Computed values

Crystal & Symmetry & Case & experimental value & Method & Remark & Result \\
\hline
ZnO & No. 123 & - & ZnO (zincite, P63mc): formation enthalpy = -348.28 kJ/mol (298 K) & rev-vdW-DF2 & - & formation enthalpy -1.2 eV/atom \\
NaAg2PS4 & I-42m & - & - & LDA & - & mean atomic volume 21 A^3/atom \\
AlNbRu$_6$ & No. 123 & +3.6% biaxial strain parallel to (001) & - & PBEsol & - & DOS within ~0.2 eV of E$_F$ 1.417 states/eV per atom; ΔE vs. the undeformed cell 28.12 meV atom⁻¹; average in-plane stress (tensile positive) 7.493 GPa \\
HfMoWTiO$_8$ & No. 47 & -1% biaxial strain parallel to (100) & - & PBE & - & mean atomic volume 12 A^3/atom \\
Ir$_2$NiSi$_6$ & No. 139 & - & - & LAK & doubtful: it includes the strain energy of another functional's geometry & formation enthalpy -0.4 eV/atom \\
MnTl$_2$O$_4$ & No. 227 & - & - & PBE+U & - & maximum atom-resolved spin moment 4.570 Bohr magnetons \\
TaMoSe$_3$Te & No. 156 & - & - & rev-vdW-DF2 & - & density 7.908 g/cm³; avg. NN distance r$_{NN}$ 2.608 angstrom; lattice parameter a 3.430 angstrom; c 26.44 angstrom; avg. NN distance at the Ta site (6 neighbors) 2.644 angstrom \\
Mg9GdPb4 & I4/mcm & - & - & PBE+U & - & maximum atom-resolved spin moment 7.100 Bohr magnetons \\
TiO$_2$ & No. 136 & cell parameters taken from SnO$_2$ & unstrained TiO2 (phase not stated): band gap = 3.2 eV (pure) & HSE06 & - & calculated bandgap 2.8 eV \\
Cd3S2Se & Cm & -2.25% biaxial strain in the (100) plane & - & LDA & - & mean atomic volume 25 A^3/atom \\
Pb2SSe & P4/mmm & - & - & revPBE & - & mean atomic volume 29 A^3/atom \\
NbSnS$_4$ & - & sheet & - & LDA & - & vacuum work function 6.0 eV \\